DFT results

DFT-r2SCAN gives Ti4MnCu3 (space group P4/mmm) a Mn local moment of -0.27 Bohr magnetons.

DFT-r2SCAN predicts that CdPtRh$_{2}$O$_{6}$ (space group Cmmm) has a Pt local moment of 0.09 Bohr magnetons and a Rh local moment of 0.34 Bohr magnetons.

r2SCAN+U predicts that MnPtO$_{4}$ (space group Cmmm) has a Mn local moment of 2.77 Bohr magnetons.

DFT-r2SCAN predicts that Rh$_{2}$CoGa (space group Fm-3m) has a Rh local moment of 0.50 Bohr magnetons, a Co local moment of 2.17 Bohr magnetons and a Ga local moment of -0.03 Bohr magnetons.